Task: estimate the PBEsol ΔSCF on r2SCAN+rVV10 geometries result for an N atom (in NH2; bonded to 2 H, and to In of the surface) of the adsorbed product of the step NH3 → NH2* + H* (NH3 dissociates at a bond to H) on bare (110) face of InAs (surface concentration Γ = 0.64 nm⁻²) (remark: not checked against measurements; the product may have lower forms).
Answer: N 1s BE shift from N with 3 bonded H neighbors in NH$_3$ vapor -3.99 eV

Q: What does PBEsol ΔSCF on r2SCAN+rVV10 geometries give for an N atom (in C12H33HfN4; bonded to 2 C and Hf; one of 2 alike) of reacted Hf(NEtMe)4 (turned into C12H33HfN4 (with H from the slab, on Ga and O)) on amorphous InGaZnO4 with 6.9 OH per nm² (coverage 0.43 per nm²) (remark: not checked against measurements; one small patch, and a learned potential made the glass; the surface is metastable, as it has a lower form; other products may be lower)?
A: The N 1s core-electron binding energy (CEBE) relative to that of N with 2 C and one Hf as bonded neighbors in the free TEMAH molecule is -0.72 eV.

Task: estimate the r2SCAN ΔSCF on HSE06 geometries result for an N atom (bonded to 3 Si at 1.72 to 1.79 Å; 4.8 Å from the defect's centre; 5.3 Å into the amorphous Si3N4 from the interface at the N face (000-1) of GaN) at an N vacancy (charge +1; 5.1 Å into the amorphous Si3N4 from the interface at the Ga face (0001) of GaN) in a stack of Si3N4 on the polar faces of GaN (remark: atoms' shifts narrowly missed their lab check; one small model of the interface; includes a wider rearrangement of the stack; atoms move off their sites; a lower structure may be missing).
Answer: XPS binding-energy shift of N 1s from the same atom's defect-free value 0.11 eV

Q: What does HSE06 ΔSCF on r2SCAN+rVV10 geometries give for an N atom (bonded to 2 C and Hf, and to Zr of the surface; one of 2 alike) of intact adsorbed HfCp(NMe2)3 on hydroxylated m-ZrO$_2$(-111) slab with 4.5 bridge-bonded OH per nm² of surface (surface concentration Γ = 0.75 nm⁻²) (remark: not checked against measurements; partly dissociated, with a bond stretched by over 18%; at best metastable, as a reacted form is lower; a bond of the surface opens)?
A: The N 1s binding-energy shift relative to gas-phase HfCp(NMe2)3 (N bonded to 2 C and Hf), averaged over 3 atoms of this kind is -0.28 eV.

Q: What does HSE06 ΔSCF on r2SCAN+rVV10 geometries give for an N atom (in C2H7NSSb; bonded to 2 C and Sb; accepting an H bond from O) of the adsorbed product of the step O-Sb(NMe2)2* + H2S → O-Sb(NMe2)(SH)* + HNMe2 (earlier: Sb(NMe2)3 binds at O-H and loses NMe2 as HNMe2) on (101) surface of α-cristobalite SiO$_2$ with a single-silanol density of 4.9 nm⁻² (surface concentration Γ = 0.61 nm⁻²) (remark: not checked against measurements; the product may have lower forms; less sure, as electrons probably drifted into a level that the hole pulls down)?
A: The core-level N 1s binding-energy shift (relative to N bonded to 2 C and Sb in gaseous Sb(NMe2)3) is 1.03 eV.

Q: What does r2SCAN ΔSCF on r2SCAN+rVV10 geometries give for an N atom (bonded to 2 C and Mo, and to Mo of the surface; one of 2 alike) of intact adsorbed Mo(NtBu)2(NMe2)2 on Mo(110) (clean surface) (surface concentration Γ = 0.65 nm⁻²) (remark: not checked against measurements; at best metastable, as a reacted form is lower)?
A: The core-level N 1s binding-energy shift (relative to N bonded to 2 C and Mo in gaseous Mo(NtBu)2(NMe2)2, after adding the adsorbate-free surface's work function) is 0.11 eV, the initial-state part of the N 1s shift (relative to N bonded to 2 C and Mo in gaseous Mo(NtBu)2(NMe2)2, after adding the adsorbate-free surface's work function) is 2.12 eV and the final-state (screening) part of the N 1s shift (relative to N bonded to 2 C and Mo in gaseous Mo(NtBu)2(NMe2)2, after adding the adsorbate-free surface's work function) is -2.01 eV.

Q: What does RPBE ΔSCF on r2SCAN+rVV10 geometries give for an N atom (bonded to 2 C and Zr, and to Ru of the surface; one of 3 alike) of intact adsorbed Zr(NEtMe)4 on bare Ru(0001) (coverage 0.63 per nm²) (remark: not checked against measurements)?
A: The core-level N 1s binding-energy shift (relative to N bonded to 2 C and Zr in gaseous Zr(NEtMe)4, after adding the adsorbate-free surface's work function) is 0.82 eV.

Task: estimate the r2SCAN ΔSCF on r2SCAN+rVV10 geometries result for an N atom (in C4H10N; bonded to 2 C, and to Hf of the surface) of the adsorbed product of the step SiH2(NEt2)2 → SiH2(NEt2)* + NEt2* on bare (-111) surface of monoclinic HfO$_2$ (surface concentration Γ = 0.76 nm⁻²) (remark: not checked against measurements; the product may have lower forms).
Answer: N 1s core-level shift (CLS) vs. N bonded to 2 C and Si in gas-phase BDEAS -1.63 eV, initial-state part of the N 1s shift (relative to N bonded to 2 C and Si in gaseous SiH2(NEt2)2) -0.13 eV and final-state (screening) part of the N 1s shift (relative to N bonded to 2 C and Si in gaseous SiH2(NEt2)2) -1.50 eV

Q: What does r2SCAN ΔSCF on r2SCAN+rVV10 geometries give for an N atom (in C8H24N4Ta; bonded to 2 C and Ta, and to Ru of the surface; one of 2 alike) of reacted Ta(NMe2)5 (split into C8H24N4Ta (on Al and Ru), C2H5N (on Al and Ru) and H (on Ru)) on bare (110) face of RuAl (surface concentration Γ = 1.00 nm⁻²) (remark: not checked against measurements; other products may be lower)?
A: The core-level N 1s binding-energy shift (relative to N bonded to 2 C and Ta in gaseous Ta(NMe2)5, a mean over 5 such atoms, after adding the adsorbate-free surface's work function) is 0.36 eV, the initial-state part of the N 1s shift (relative to N bonded to 2 C and Ta in gaseous Ta(NMe2)5, a mean over 5 such atoms, after adding the adsorbate-free surface's work function) is 2.43 eV and the final-state (screening) part of the N 1s shift (relative to N bonded to 2 C and Ta in gaseous Ta(NMe2)5, a mean over 5 such atoms, after adding the adsorbate-free surface's work function) is -2.07 eV.

Q: What does HSE06 ΔSCF on r2SCAN+rVV10 geometries give for an N atom (bonded to H and 2 C, and to Al of the surface) of intact adsorbed HNEt2 on clean α-Al$_2$O$_3$(0001) surface (surface concentration Γ = 0.73 nm⁻²) (remark: not checked against measurements)?
A: The core-level N 1s binding-energy shift (relative to N bonded to H and 2 C in gaseous HNEt2) is 1.42 eV.

Q: What does HSE06 ΔSCF on r2SCAN+rVV10 geometries give for an N atom (bonded to 2 C and Sn, and to Ga of the surface; one of 2 alike) of intact adsorbed Sn(NMe2)4 on bare (10-10) face of GaN (surface concentration Γ = 1.01 nm⁻²) (remark: not checked against measurements)?
A: The N 1s binding energy shift with respect to N bound to 2 C and one Sn in gas-phase TDMASn is 0.11 eV.

Task: estimate the HSE06 ΔSCF result for an N atom (bonded to 3 Si at 1.69 to 1.78 Å; 0.0 Å from the defect's centre; 0.2 Å into the Si0.75Ge0.25 from the interface) at an N dangling bond (backed by two Si) (charge +1; 0.2 Å into the Si0.75Ge0.25 from the interface) in a stack of nitrided SiO2 on Si0.75Ge0.25(110) strained to Si (remark: atoms' shifts narrowly missed their lab check; one small model of the interface; the defect has rebonded away from its first site).
Answer: XPS binding-energy shift of N 1s from the same atom's defect-free value 0.70 eV

Q: What does PBEsol ΔSCF on r2SCAN+rVV10 geometries give for an N atom (in C8H25HfN4; bonded to H, 2 C and Hf) of reacted Hf(NMe2)4 (turned into C8H25HfN4 (with H from the slab, on O)) on OH/H-terminated Si$_{0.5}$Ge$_{0.5}$(100) (OH on Si and H on Ge of each dimer, alternating sides along the row) (surface concentration Γ = 0.82 nm⁻²) (remark: not checked against measurements; one random arrangement of the alloy; other products may be lower)?
A: The N 1s core-electron binding energy shift (ΔCEBE) relative to N coordinated by 2 C and one Hf in the free TDMAH molecule is 1.10 eV.

Q: What does HSE06 ΔSCF give for an N atom (bonded to 1 H at 1.02 Å and 2 Si at 1.67 to 1.72 Å; 5.7 Å from the defect's centre; 1.5 Å into the amorphous Si3N4 from the interface) at an N vacancy (charge -1; 1.2 Å into the amorphous Si3N4 from the interface) in a stack of Si(111)–Si$_3$N$_4$ interface (remark: atoms' shifts narrowly missed their lab check; one small model of the interface)?
A: The XPS binding-energy shift of N 1s from the same atom's defect-free value is -0.32 eV.

Task: estimate the PBEsol ΔSCF on r2SCAN+rVV10 geometries result for an N atom (bonded to 2 C and Zr, and to Ti of the surface; one of 3 alike) of intact adsorbed ZrCp(NMe2)3 on bare C54-TiSi2(001) (coverage 0.64 per nm²) (remark: not checked against measurements; the thin slab distorts; the surface is metastable, as it has a lower form; at best metastable, as a reacted form is lower).
Answer: core-level N 1s binding-energy shift (relative to N bonded to 2 C and Zr in gaseous ZrCp(NMe2)3, a mean over 3 such atoms, after adding the adsorbate-free surface's work function) -0.22 eV

Task: estimate the PBEsol ΔSCF on r2SCAN geometries result for N on O's site next to Si on Hf's site in HfSiO4 (space group I41/amd) (charge +1, atom: N with 1 O at 1.52 Å and 2 Si at 1.80 to 1.86 Å, part of the defect) (remark: such values missed their lab check).
Answer: ΔE$_B$(N 1s) relative to N_O (q = -1) 4.32 eV